Calculated properties

compound & space group & system & functional & remark & surface energy [J/m2] & experiment \\
\hline
PtS & P42/mmc & (101) surface, 9.0 Å film & r²SCAN & - & 0.94 & - \\
KO3Br & R3m & (11-20) surface, 11.8 Å film & r²SCAN & - & 0.20 & - \\
Ni-Cu-Al compound NiCuAl₂ & P4/mmm, no. 123 & (110) surface plane, film 8.2 angstroms in thickness & r²SCAN & - & 1.48 & - \\
fluorite-type Al2Cu & Fm-3m & (110) surface, 12.3 Å film & GGA-PBEsol & doubtful: it includes the strain energy of another functional's geometry & 1.43 & - \\
CoAuC2Se2 & Pc & (010) surface, 16.9 Å film & GGA-PBE & - & 0.13 & - \\
HfNbO4 & Pmmn & (100) surface, 5.4 Å film & GGA-PBE & - & 1.22 & - \\
ordered Hf₀.₅Zr₀.₅N(001) slab & I4₁/amd, no. 141 & film 4.5 angstroms in thickness & GGA-PBE & doubtful: it includes the strain energy of another functional's geometry & 1.43 & - \\
Zr₃CN₂(101̄0) slab & P3̄m1, no. 164 & film 8.5 angstroms in thickness & GGA-PBE & doubtful: it includes the strain energy of another functional's geometry & 2.69 & - \\
zinc-blende indium bismuthide(110) slab & - & film 19.4 angstroms in thickness & GGA-PBE & - & 0.26 & - \\
ordered In₀.₅Al₀.₅As(112̄0) slab & P3m1, no. 156 & film 6.2 angstroms in thickness & MACE-MPA-0+D3(BJ) (machine-learned potential) & - & 0.68 & - \\
SrNi₂As₂ (strontium nickel arsenide) & I4/mmm, no. 139 & (101) surface plane, film 7.7 angstroms in thickness & rVV10 & doubtful: it includes the strain energy of another functional's geometry & 0.82 & - \\
ScVGe₄ (scandium vanadium germanide) & F222, no. 22 & (110) surface plane, film 4.4 angstroms in thickness & GGA-PBE & - & 0.89 & - \\
L1₁-ordered PtCu(112̄0) slab & - & film 9.5 angstroms in thickness & LDA & doubtful: it includes the strain energy of another functional's geometry & 2.41 & - \\
ordered Ga₀.₅Al₀.₅P(112̄0) slab & P3m1, no. 156 & film 5.8 angstroms in thickness & PET-OMat-S (machine-learned potential) & - & 0.78 & - \\
columbite titania(001) slab & - & film 9.8 angstroms in thickness & SevenNet-0 (machine-learned potential) & - & 0.89 & TiO2 (rutile, P42/mnm): mean surface energy 2.2 J/m² (surface enthalpy) \\
hcp copper(0001) slab & - & film 8.2 angstroms in thickness & EAM (force field) & - & 1.51 & Cu (Fm-3m): mean surface energy 1.65 J/m² \\
cobalt(111) slab & Fm3̄m, no. 225 & film 4.0 angstroms in thickness & GGA-PBEsol & doubtful & 2.99 & Co (Fm-3m): mean surface energy 2.282 J/m² (high temperature, near melting point) \\
ordered Si₀.₅Ge₀.₅O₂(110) slab & I4₁md, no. 109 & film 4.3 angstroms in thickness & GGA-PBE & doubtful: it includes the strain energy of another functional's geometry & 0.75 & - \\
ZrTi₂N₃ (zirconium titanium nitride) & Immm, no. 71 & (001) surface plane, film 4.6 angstroms in thickness & GGA-PBE & - & 2.88 & - \\
L10 NiFe(110) slab & - & film 10.5 angstroms in thickness & GGA-PBEsol & - & 2.80 & - \\
BaCdAsF(100) slab & P4/nmm, no. 129 & film 6.6 angstroms in thickness & r²SCAN & - & 0.72 & - \\
Co₂ZrSi₂ (cobalt zirconium silicide) & I4/mmm, no. 139 & (100) surface plane, film 5.6 angstroms in thickness & GGA-PBE & doubtful: it includes the strain energy of another functional's geometry & 2.55 & - \\
Ag₂CuSb (silver copper antimonide) & Pmn2₁, no. 31 & (010) surface plane, film 10.3 angstroms in thickness & PBE+D3(BJ) & doubtful: it includes the strain energy of another functional's geometry & 0.89 & - \\
Hg₄CdSeTe₄(112̄0) slab & R3m, no. 160 & film 4.6 angstroms in thickness & PBE+D3(BJ) & doubtful: it includes the strain energy of another functional's geometry & 0.36 & - \\